Q: What does DFT-LDA give for Cu substituting for Mn in Mn2AgAl (P4/mmm) (6.25% Cu) (remark: not the ground state)?
A: The cell length a is 2.692 angstrom, the c-axis length is 7.289 angstrom, the mean dopant-site bond length (CN = 12) is 2.667 angstrom and the lattice volume change on a per-atom basis is -0.082 %.

Task: estimate the GGA-PBEsol result for a Ga atom occupying an In lattice site (Ga(In)) in chalcopyrite copper indium diselenide (1 in 8).
Answer: cell length a 5.748 angstrom, c-axis length 11.54 angstrom, mean dopant-site bond length (CN = 4) 2.464 angstrom and lattice volume change on a per-atom basis -1.336 %

Task: estimate the GGA-PBEsol result for a Pd atom occupying an Ir lattice site (Pd(Ir)) in A15 Nb3Ir (1 in 8).
Answer: cell length a 5.116 angstrom, mean dopant-site bond length (CN = 12) 2.882 angstrom and lattice volume change on a per-atom basis 0.154 %

Task: estimate the PBE+D3(BJ) result for an As atom occupying a S lattice site (As(S)) (site 2 of 7) in monoclinic ordered MoS1.75Se0.25 (No. 6) (7.14% As).
Answer: cell length a 5.503 angstrom, unit-cell parameter b 3.179 angstrom, c-axis length 12.00 angstrom, mean dopant-site bond length (CN = 3) 2.517 angstrom and lattice volume change on a per-atom basis -0.381 %

Task: estimate the GGA-PBEsol result for full-Heusler TaFe2Al (Fm-3m).
Answer: cell length a 5.847 angstrom

Q: What does GGA-PBE give for K2LiAs (Cmcm)?
A: The cell length a is 10.13 angstrom, the unit-cell parameter b is 8.118 angstrom, the c-axis length is 6.004 angstrom, the density is 2.153 g/cm³, the average nearest-neighbor distance is 2.953 angstrom and the average distance from As to its 2 nearest neighbors is 2.488 angstrom.

Task: estimate the r²SCAN result for a B atom occupying a C lattice site (B(C)) in orthorhombic Nb2CN (No. 44) (25% B).
Answer: cell length a 3.017 angstrom, unit-cell parameter b 5.739 angstrom, c-axis length 5.237 angstrom, mean dopant-site bond length (CN = 6) 2.273 angstrom and lattice volume change on a per-atom basis 1.401 %

Task: estimate the r²SCAN result for hcp scandium.
Answer: cell length a 3.329 angstrom, c-axis length 5.192 angstrom, density 2.997 g/cm³, average nearest-neighbor distance 3.230 angstrom and average distance from Sc to its 12 nearest neighbors 3.279 angstrom
In experiments on Sc (P63/mmc), a = 3.309, c = 5.268 Å (hexagonal close packed, 298 K, average of several determinations) and the density is 2.989 g/cm³ (hexagonal).

Task: estimate the GGA-PBE result for a Ni atom occupying an Ag lattice site (Ni(Ag)) in orthorhombic AgCuO (No. 67) (1 in 8).
Answer: cell length a 5.961 angstrom, unit-cell parameter b 7.342 angstrom, c-axis length 4.295 angstrom, mean dopant-site bond length (CN = 2) 1.837 angstrom and lattice volume change on a per-atom basis -2.270 %

Task: estimate the GGA-PBEsol result for rhombohedral Li7BiO6 (No. 146).
Answer: cell length a 5.625 angstrom and c-axis length 15.05 angstrom

Task: estimate the GGA-PBE result for tetragonal La2SbF2Cl (No. 99).
Answer: cell length a 4.365 angstrom and c-axis length 7.120 angstrom

Task: estimate the PBE+D3(BJ) result for rhombohedral Hf2TiSe6 (No. 148).
Answer: cell length a 6.314 angstrom, c-axis length 18.00 angstrom, density 7.042 g/cm³, average nearest-neighbor distance 2.596 angstrom and average spacing between neighboring layers 6.002 angstrom

Q: What does GGA-PBEsol give for a Cl atom occupying a N lattice site (Cl(N)) in hexagonal titanium mononitride (No. 194) (1 in 18)?
A: The cell length a is 2.932 angstrom, the c-axis length is 5.143 angstrom, the mean dopant-site bond length (CN = 6) is 2.286 angstrom and the lattice volume change on a per-atom basis is 3.038 %.

Task: estimate the GGA-PBEsol result for a sheet of iron phosphorus trisulfide.
Answer: cell length a 5.750 angstrom, average nearest-neighbor distance 2.120 angstrom, vertical height h between the lowest and highest atoms 3.051 angstrom and average distance from Fe to its 6 nearest neighbors 2.419 angstrom

Q: What does GGA-PBE give for S substituting for N in zinc-blende ScN (F-43m) (1 in 16)?
A: The cell length a is 4.946 angstrom, the mean dopant-site bond length (CN = 4) is 2.465 angstrom and the lattice volume change on a per-atom basis is 3.197 %.

Task: estimate the rev-vdW-DF2 result for a Sb atom occupying a Zr lattice site (Sb(Zr)) in trigonal ZrWSe2Te2 (No. 156) (1 in 4).
Answer: cell length a 3.551 angstrom, c-axis length 13.82 angstrom, mean dopant-site bond length (CN = 6) 2.972 angstrom and lattice volume change on a per-atom basis 0.504 %

Task: estimate the GGA-PBE result for cubic Hf3InN4 (No. 221).
Answer: cell length a 4.609 angstrom

Task: estimate the GGA-PBEsol result for rock-salt cesium chloride (No. 225).
Answer: cell length a 6.890 angstrom, density 3.420 g/cm³, average nearest-neighbor distance 3.445 angstrom and minimum distance between any two atoms 3.445 angstrom
Measurements on it find a = 7.02 Å (halite type, high-temperature phase) and a density of 3.23 g/cm³ (halite type, high-temperature phase).

Task: estimate the GGA-PBE result for a Cl atom occupying an O lattice site (Cl(O)) in cubic magnesium peroxide (12.5% Cl).
Answer: cell length a 5.103 angstrom, ⟨dNN⟩ at the dopant site 2.207 angstrom and lattice volume change on a per-atom basis 13.77 %

Task: estimate the GGA-PBEsol result for a Mn atom occupying a Mo lattice site (Mn(Mo)) (site 2 of 2) in trigonal ordered W0.5Mo0.5N (No. 156) (1 in 8).
Answer: cell length a 2.831 angstrom, c-axis length 11.39 angstrom, mean dopant-site bond length (CN = 6) 2.205 angstrom and lattice volume change on a per-atom basis -0.514 %

Q: What does rev-vdW-DF2 give for orthorhombic lead dibromide (No. 62)?
A: The cell length a is 7.549 angstrom, the unit-cell parameter b is 4.470 angstrom, the c-axis length is 12.97 angstrom, the density is 5.569 g/cm³, the average nearest-neighbor distance is 3.055 angstrom and the average spacing between neighboring layers is 6.486 angstrom.
Measurements on PbBr2 (lead chloride type, Pnma) find a density of 6.6 g/cm³.

Q: What does r²SCAN+D3(BJ) give for 1T-tantalum(IV) sulfide?
A: The cell length a is 3.364 angstrom, the c-axis length is 5.916 angstrom, the density is 7.019 g/cm³, the average nearest-neighbor distance is 2.465 angstrom and the average spacing between neighboring layers is 5.916 angstrom.
In the lab, it shows a = 3.365 Å (1T) and a density of 7.1 g/cm³ (1s, pycnometry).

Task: estimate the GGA-PBEsol result for orthorhombic MoFeP (No. 62).
Answer: cell length a 5.846 angstrom, unit-cell parameter b 3.649 angstrom, c-axis length 6.671 angstrom, density 8.530 g/cm³, average nearest-neighbor distance 2.278 angstrom and minimum distance between any two atoms 2.208 angstrom

Task: estimate the DFT-LDA result for a Sb atom occupying a Ge lattice site (Sb(Ge)) in monoclinic GeSi2O6 (No. 5) (1 in 4).
Answer: cell length a 8.574 angstrom, unit-cell parameter b 4.867 angstrom, c-axis length 5.600 angstrom, mean dopant-site bond length (CN = 4) 1.962 angstrom and lattice volume change on a per-atom basis 3.716 %

Q: What does GGA-PBEsol give for tetragonal CaNi2Ge2 (No. 139)?
A: The cell length a is 4.037 angstrom, the c-axis length is 9.907 angstrom, the density is 6.226 g/cm³, the average nearest-neighbor distance is 2.496 angstrom and the minimum distance between any two atoms is 2.335 angstrom.

Task: estimate the GGA-PBEsol result for hexagonal CuAl2SiN4 (No. 187).
Answer: cell length a 3.164 angstrom and c-axis length 9.124 angstrom

Q: What does GGA-PBEsol give for orthorhombic Hf5CN4 (No. 71)?
A: The cell length a is 3.194 angstrom, the unit-cell parameter b is 4.511 angstrom and the c-axis length is 15.96 angstrom.

Q: What does GGA-PBE give for a P atom occupying an O lattice site (P(O)) in rhombohedral RbLaO2 (No. 166) (1 in 14)?
A: The cell length a is 3.807 angstrom, the c-axis length is 20.16 angstrom, the mean dopant-site bond length (CN = 3) is 2.973 angstrom and the lattice volume change on a per-atom basis is 4.630 %.

Task: estimate the GGA-PBEsol result for GaAlPSb (P3m1).
Answer: cell length a 4.088 angstrom and c-axis length 6.776 angstrom

Task: estimate the GGA-PBEsol result for orthorhombic In3Ga2P4As (No. 44).
Answer: cell length a 4.049 angstrom, unit-cell parameter b 4.060 angstrom, c-axis length 28.84 angstrom, density 4.783 g/cm³, average nearest-neighbor distance 2.455 angstrom and minimum distance between any two atoms 2.397 angstrom

Task: estimate the PBE+D3(BJ) result for In2SeS (P-3m1).
Answer: cell length a 3.953 angstrom, c-axis length 16.41 angstrom, density 5.094 g/cm³, average nearest-neighbor distance 2.595 angstrom and average spacing between neighboring layers 8.207 angstrom

Q: What does GGA-PBE give for rhombohedral MnB2VO6 (No. 148)?
A: The cell length a is 4.672 angstrom and the c-axis length is 14.78 angstrom.